Calculated properties

Tl5IBr8 in I-4, tetragonal by DD-RSH-CAM with spin-orbit coupling => calculated energy gap 1.78 eV
copper silver zinc silicide Cu2Ag6Zn3Si2 in P-43m, cubic by r2SCAN meta-GGA => calculated energy gap 0.00 eV
Cu6Cr3RhMo4O24 in P1, triclinic by r2SCAN meta-GGA => calculated energy gap 0.21 eV
indium aluminum antimonide In7AlSb8 in F-43m, cubic by HSE06 hybrid DFT => calculated energy gap 0.59 eV